According to r2SCAN, CoPtNiAl3 [#123] has a density of electronic states g(E) within roughly 0.4 eV on either side of the Fermi level of 0.417 states/eV per atom.
At the r2SCAN-L level, In(Nb) in A15 Nb3Te (on 1 of 24 sublattice sites) shows a density of electronic states g(E) within roughly 0.4 eV on either side of the Fermi level of 0.610 states/eV per atom.
At the TM level, Mg4Ru2AlIn [#12] shows a density of electronic states g(E) within roughly 0.4 eV on either side of the Fermi level of 0.545 states/eV per atom.
At the HSE06 level, Sc(Hf) in HfTa3C2 [#164] (on 1 of 6 sublattice sites) shows a density of electronic states g(E) within roughly 0.4 eV on either side of the Fermi level of 0.381 states/eV per atom.
At the r2SCAN level, HfZr3P3O [Immm] shows a density of electronic states g(E) within roughly 0.4 eV on either side of the Fermi level of 0.503 states/eV per atom.
At the PBEsol level, Au(Pd) (site 2 of 2) in Pd2Al [#62] (on 1 of 16 sublattice sites) shows a density of electronic states g(E) within roughly 0.4 eV on either side of the Fermi level of 0.345 states/eV per atom.
At the HSE06 level, LaIrIn4 [#51] shows a density of electronic states g(E) within roughly 0.4 eV on either side of the Fermi level of 0.312 states/eV per atom.
At the PBEsol level, Al(Ag) in Ag3AsO4 [#218] (x_Al = 16.7%) (remark: doubtful: the average over energy may be far from the value at the Fermi level itself, and can even change the other way) shows a density of electronic states g(E) within roughly 0.4 eV on either side of the Fermi level of 0.284 states/eV per atom.
At the PBEsol level, Pt2Cu3 [C2/m] shows a density of electronic states g(E) within roughly 0.4 eV on either side of the Fermi level of 0.627 states/eV per atom.
At the MS1 level, neutral Mg(i) in Mg4Pd2Sn5 [#10] (33-atom supercell) shows a density of electronic states g(E) within roughly 0.4 eV on either side of the Fermi level of 0.382 states/eV per atom.
At the MS1 level, Y(Ti) in B11 TiAu [#129] (on 1 of 16 sublattice sites) shows a density of electronic states g(E) within roughly 0.4 eV on either side of the Fermi level of 0.605 states/eV per atom.
According to optPBE-vdW, AgRhF5 [#15] has a density of electronic states g(E) within roughly 0.4 eV on either side of the Fermi level of 0.692 states/eV per atom, a spin polarization ratio near the Fermi energy of -33.76 % and a maximum spin magnetic moment on a single atom of 0.456 Bohr magnetons.
At the MS-B86bl level, neutral N(i) in Mg6Pt5Au [#10] (24-atom supercell) shows a density of electronic states g(E) within roughly 0.4 eV on either side of the Fermi level of 0.236 states/eV per atom.
According to LDA, Pt4Zn3Al [#69] has a density of electronic states g(E) within roughly 0.4 eV on either side of the Fermi level of 0.226 states/eV per atom.
At the AM05 level, a neutral In vacancy in Ba9In4 [P-1] (26-atom cell) shows a density of electronic states g(E) within roughly 0.4 eV on either side of the Fermi level of 1.050 states/eV per atom.
At the HSE06 level, neutral V(Si) (site 5 of 6) in Ir3Ni5Si8 [#8] (32-atom supercell) shows a density of electronic states g(E) within roughly 0.4 eV on either side of the Fermi level of 0.204 states/eV per atom.
At the r2SCAN+SOC level, neutral V(Pt) (next to 6 Te) in Pt5Se6Te4 [#2] (30-atom supercell) shows a density of electronic states g(E) within roughly 0.4 eV on either side of the Fermi level of 0.316 states/eV per atom.
At the r2SCAN+SOC level, neutral V(Ag) in Pd3AgCu2 [#123] (24-atom supercell) (remark: doubtful) shows a density of electronic states g(E) within roughly 0.4 eV on either side of the Fermi level of 1.100 states/eV per atom.
According to r2SCAN+rVV10, Lu5Ga3O [#69] has a density of electronic states g(E) within roughly 0.4 eV on either side of the Fermi level of 0.371 states/eV per atom.
At the optB88-vdW level, Pb substituting for As in Fe3As [Pm-3n] (1 in 8) shows a density of electronic states g(E) within roughly 0.4 eV on either side of the Fermi level of 0.746 states/eV per atom, a spin polarization ratio near the Fermi energy of -31.90 %, a total spin moment per cell of 53.84 Bohr magnetons and a maximum spin magnetic moment on a single atom of 2.255 Bohr magnetons.
According to SOGGA, Ti(Si) in FeSi [#221] (on 1 of 16 sublattice sites) (remark: doubtful: the average over energy may be far from the value at the Fermi level itself, and can even change the other way) has a density of electronic states g(E) within roughly 0.4 eV on either side of the Fermi level of 0.499 states/eV per atom.
According to LDA, Zr(Ti) in Ti2Ni3Si4 [#164] (on 1 of 8 sublattice sites) has a density of electronic states g(E) within roughly 0.4 eV on either side of the Fermi level of 0.432 states/eV per atom.
At the r2SCAN+SOC level, a neutral Cu-on-Y antisite in Mg2Y2Cu [C2/c] (30-atom cell) shows a density of electronic states g(E) within roughly 0.4 eV on either side of the Fermi level of 0.769 states/eV per atom.
At the rev-vdW-DF2 level, Cd(Ga) in Y2Ir3GaSi4 [#115] (on 1 of 4 sublattice sites) shows a density of electronic states g(E) within roughly 0.4 eV on either side of the Fermi level of 0.474 states/eV per atom.
According to LDA, Ga(Ge) (site 1 of 3) in Pt2Ni12Ge7 [#174] (on 1 of 14 sublattice sites) has a density of electronic states g(E) within roughly 0.4 eV on either side of the Fermi level of 0.530 states/eV per atom.
At the BEEF-vdW level, PdAu3Sn6 [#14] shows a density of electronic states g(E) within roughly 0.4 eV on either side of the Fermi level of 0.386 states/eV per atom.
According to PBEsol, Li(Pd) (next to 3 Cd and 6 La) in LaPdCd [#157] (on 1 of 9 sublattice sites) has a density of electronic states g(E) within roughly 0.4 eV on either side of the Fermi level of 0.729 states/eV per atom.
At the PBEsol level, Cr6AlGe [#200] shows a density of electronic states g(E) within roughly 0.4 eV on either side of the Fermi level of 0.692 states/eV per atom.
At the rSCAN level, Ta3Pd2 [#139] shows a density of electronic states g(E) within roughly 0.4 eV on either side of the Fermi level of 0.690 states/eV per atom.
At the r2SCAN+rVV10+SOC level, Ta2WVS8 [#44] shows a density of electronic states g(E) within roughly 0.4 eV on either side of the Fermi level of 0.502 states/eV per atom.
According to r2SCAN, Cu(Fe) (8-fold site) in Fe6SnSi [#123] (on 1 of 24 sublattice sites) has a density of electronic states g(E) within roughly 0.4 eV on either side of the Fermi level of 0.687 states/eV per atom, a spin polarization ratio near the Fermi energy of -44.90 %, a total spin moment per cell of 52.82 Bohr magnetons and a maximum spin magnetic moment on a single atom of 2.735 Bohr magnetons.
At the r2SCAN+SOC level, RuRhFe2P4 [#6] shows a density of electronic states g(E) within roughly 0.4 eV on either side of the Fermi level of 0.385 states/eV per atom, a maximum spin magnetic moment on a single atom of 0.294 Bohr magnetons and a highest atom-resolved orbital moment m_L in absolute value of 0.002 Bohr magnetons.